formula	functional	remark	result
AlSb, doped with 10^18.7 cm⁻³ Zn, grown at 680 °C with anion share 0.5	HSE (33% exact exchange) defect energies in mass action	-	log10 of the holes per cm³ 18.70; log10 of the compensating charge per cm³ 13.66; supersaturation -0.438 eV
GaAs:Zn (N_Zn = 10^18.5 cm⁻³, T_growth = 520 °C, anion share = 1)	our DFT code (r2SCAN)	-	log10 of the holes per cm³ 18.50; supersaturation -0.395 eV
WS2:Ta (N_Ta = 10^20.5 cm⁻³, T_growth = 1100 °C, anion share = 0.6)	HSE06 defect energies in mass action	-	log10 of the holes per cm³ 20.50; log10 of the solubility per cm³ 20.75; supersaturation -0.180 eV
4H-SiC, doped with 10^20.5 cm⁻³ Al and 10^19.8 cm⁻³ Ge, grown at 2200 °C with anion share 0.9	VASP (PBEsol with hybrid band edges)	-	log10 of the holes per cm³ 18.19; log10 of the solubility per cm³ 20.34; supersaturation 0.127 eV
GaAs doped to 10^16.1 cm⁻³ with beryllium, grown at 750 °C in 10^−1 bar of hydrogen with the anion chemical potential a fraction 0.6 of the way from the anion-poor to the anion-rich limit, and subsequently annealed at 400 °C	VASP (PBEsol)	-	log10 of the holes per cm³ 16.50; acceptor level 0.0202 eV; supersaturation -1.50 eV
WSe2:Ta (N_Ta = 10^20.6 cm⁻³, T_growth = 1000 °C, anion share = 0.75)	VASP (PBEsol)	-	log10 of the holes per cm³ 20.60; log10 of the solubility per cm³ 21.07; supersaturation -0.305 eV
Ga-doped Si (10^19.97 cm⁻³) grown at 1200 °C	VASP (PBEsol)	-	log10 of the holes per cm³ 19.97; log10 of the compensating charge per cm³ 14.81; log10 of the solubility per cm³ 20.35; supersaturation -0.149 eV
hexagonal 4H-SiC with Al at a doping level of 10^17.6 cm⁻³ (growth conditions: 2200 °C, anion share 1)	VASP (PBEsol)	-	log10 of the holes per cm³ 17.16; log10 of the compensating charge per cm³ 14.93; supersaturation -2.03 eV
SnS:Na (N_Na = 10^18.4 cm⁻³, T_growth = 350 °C, anion share = 1)	VASP (PBEsol)	-	log10 of the holes per cm³ 19.20; log10 of the solubility per cm³ 20.21; supersaturation -0.396 eV
CuGaO2:Mg (N_Mg = 10^19.6 cm⁻³, T_growth = 600 °C, anion share = 0.6, Cu share = 1)	our DFT code (r2SCAN)	-	log10 of the holes per cm³ 18.89; acceptor level 0.452 eV; supersaturation -0.668 eV
Tl-doped SnO (10^17.5 cm⁻³) grown at 450 °C with an anion share of 1	HSE (33% exact exchange) defect energies in mass action	-	log10 of the holes per cm³ 17.48; log10 of the compensating charge per cm³ 12.06; supersaturation -0.190 eV
silicon alloyed with 28% germanium and grown at 800 °C with 10^19.5 gallium atoms per cubic centimeter	our DFT code (r2SCAN)	-	log10 of the holes per cm³ 19.50; acceptor level 0.0310 eV; supersaturation -0.346 eV
900 °C-annealed BAs with a BP content of 15% and beryllium doping of 10^19.2 cm⁻³ (growth conditions: 900 °C, anion share 0.5, 10^−2 bar hydrogen)	VASP (PBEsol with hybrid band edges)	-	log10 of the holes per cm³ 19.20; acceptor level 0.0522 eV; log10 of the solubility per cm³ 19.09; supersaturation 0.0530 eV
Si, doped with 10^20.4 cm⁻³ Tl, grown at 1200 °C	our DFT code (r2SCAN)	-	log10 of the holes per cm³ 20.40; acceptor level 0.122 eV; log10 of the compensating charge per cm³ 14.78
GaAs:Cd (N_Cd = 10^16 cm⁻³, T_growth = 1000 °C, anion share = 0.45)	our DFT code (r2SCAN)	-	log10 of the holes per cm³ 16.14; acceptor level 0.0278 eV; supersaturation -1.42 eV
GaP:Be (N_Be = 10^17.3 cm⁻³, T_growth = 1000 °C, anion share = 0.6)	our DFT code (r2SCAN)	-	log10 of the holes per cm³ 17.26; log10 of the compensating charge per cm³ 12.48; supersaturation -1.26 eV
InAs doped to 10^19.38 cm⁻³ with zinc, grown at 900 °C in 10^−1 bar of hydrogen with the anion chemical potential a fraction 0.58 of the way from the anion-poor to the anion-rich limit, and subsequently annealed at 450 °C	HSE (33% exact exchange) defect energies in mass action	-	log10 of the holes per cm³ 19.32; log10 of the compensating charge per cm³ 18.23; log10 of the solubility per cm³ 20.48; supersaturation -0.232 eV
CuI:S (N_S = 10^16.5 cm⁻³, T_growth = 250 °C, anion share = 0.75)	VASP (PBEsol with hybrid band edges)	-	log10 of the holes per cm³ 18.82; log10 of the compensating charge per cm³ 17.15; log10 of the solubility per cm³ 17.25; supersaturation -0.0391 eV
GaSb:Be (N_Be = 10^20.3 cm⁻³, T_growth = 600 °C, anion share = 1)	VASP (PBEsol)	-	log10 of the holes per cm³ 20.30; supersaturation -0.122 eV
GaAs doped to 10^20.21 cm⁻³ with zinc, grown at 1000 °C in 10^−1 bar of hydrogen with the anion chemical potential a fraction 0.73 of the way from the anion-poor to the anion-rich limit, and subsequently annealed at 475 °C	our DFT code (r2SCAN)	-	log10 of the holes per cm³ 20.21; acceptor level 0.0222 eV; log10 of the compensating charge per cm³ 16.73; supersaturation -0.412 eV
CuBr:Li (N_Li = 10^15.1 cm⁻³, T_growth = 280 °C, anion share = 0.86)	VASP (PBEsol with hybrid band edges)	-	log10 of the holes per cm³ 15.78; acceptor level 0.238 eV; log10 of the compensating charge per cm³ 19.73; supersaturation -0.761 eV
silicon alloyed with 45% germanium and grown at 600 °C with 10^20 gallium atoms per cubic centimeter	HSE (25% exact exchange in Si, 33% in Ge) defect energies with mass action	-	log10 of the holes per cm³ 20.00; log10 of the solubility per cm³ 19.62; supersaturation 0.149 eV
Ga-doped Ge (10^20.37 cm⁻³) grown at 900 °C	HSE (25% exact exchange in Si, 33% in Ge) defect energies with mass action	-	log10 of the holes per cm³ 20.37
SnSe:Na (N_Na = 10^18.93 cm⁻³, T_growth = 345 °C, anion share = 1)	HSE (33% exact exchange) defect energies in mass action	-	log10 of the holes per cm³ 18.94; log10 of the compensating charge per cm³ 13.7; supersaturation -0.0172 eV
silicon alloyed with 35% germanium and grown at 800 °C with 10^20 gallium atoms per cubic centimeter	VASP (PBEsol with hybrid band edges)	-	log10 of the holes per cm³ 20.00; log10 of the compensating charge per cm³ 15.44; supersaturation 0.0775 eV
aluminum-doped 4H-SiC with a doping concentration of 10^20.7 cm⁻³, annealed at 1200 °C after growth at 2200 °C, an anion share of 1 and a hydrogen pressure of 10^−1 bar	VASP (PBEsol with hybrid band edges)	hydrogen from H2 or its compound with the anion, whichever gives it the lower chemical potential	log10 of the holes per cm³ 18.47; log10 of the solubility per cm³ 20.36; supersaturation 0.278 eV
3C-SiC:Ga ([Ga] = 10^18.05 cm⁻³, growth temperature 1800 °C, anion share 1)	our DFT code (r2SCAN)	-	log10 of the holes per cm³ 17.80; acceptor level 0.123 eV; log10 of the compensating charge per cm³ 13.3
675 °C-annealed MoS2 with a WS2 content of 5% and tantalum doping of 10^16.8 cm⁻³ (growth conditions: 800 °C, anion share 0.8, 10^−4 bar hydrogen)	VASP (PBEsol)	hydrogen from H2 or its compound with the anion, whichever gives it the lower chemical potential	log10 of the holes per cm³ 16.69; acceptor level 0.0986 eV; supersaturation -1.50 eV
MoS2 doped to 10^16.1 cm⁻³ with tantalum, grown at 600 °C in 10^−4 bar of hydrogen with the anion chemical potential a fraction 1 of the way from the anion-poor to the anion-rich limit, and subsequently annealed at 600 °C	our DFT code (r2SCAN)	hydrogen from H2 or its compound with the anion, whichever gives it the lower chemical potential	log10 of the holes per cm³ 16.07; log10 of the solubility per cm³ 20.15; supersaturation -1.16 eV
(Cd, O)-codoped GaSe (10^18 and 10^16 cm⁻³, respectively) grown at 575 °C and an anion share of 1	VASP (PBEsol with hybrid band edges)	-	log10 of the holes per cm³ 16.31; acceptor level 0.177 eV; log10 of the compensating charge per cm³ 17.52; supersaturation 0.461 eV
GaP doped to 10^19 cm⁻³ with zinc, grown at 900 °C in 10^−1 bar of hydrogen with the anion chemical potential a fraction 0.6 of the way from the anion-poor to the anion-rich limit, and subsequently annealed at 475 °C	HSE (33% exact exchange) defect energies in mass action	-	log10 of the holes per cm³ 18.99; log10 of the solubility per cm³ 19.40; supersaturation -0.156 eV
GaAs grown at 1000 °C with anion share 0.45, incorporating 50% GaP and 10^18.95 zinc atoms per cm³	our DFT code (r2SCAN)	-	log10 of the holes per cm³ 18.95; acceptor level 0.0327 eV; log10 of the compensating charge per cm³ 12.75; supersaturation -0.853 eV